First-principles data

r2SCAN gives MgAs4 in P4_12_12 an isochoric specific heat at 298 K of 0.359 J/(g K). r2SCAN predicts that Hf3SnO8 in P2 (remark: signs depend on the cell's orientation) has a Pockels coefficient (r22) of 1.49 pm/V, a Pockels coefficient (r63) of -0.65 pm/V, a Pockels coefficient (r43) of 0.44 pm/V, a Pockels coefficient (r32) of 0.38 pm/V, a Pockels coefficient (r12) of -0.34 pm/V and a Pockels coefficient (r61) of 0.20 pm/V.